According to DFT (r2SCAN), a neutral In vacancy (site 6 of 6) in In₉Ga₂Sn (Pmmm) (24-atom supercell, elemental reference states) has a ΔEf of 0.02 eV.